Calculated properties

According to DFT-LDA, ordered NaTa0.5Nb0.5O3 (R3) has an E_mix (ref. NaTaO3 and NaNbO3, both R3c) of 1.463 meV per atom.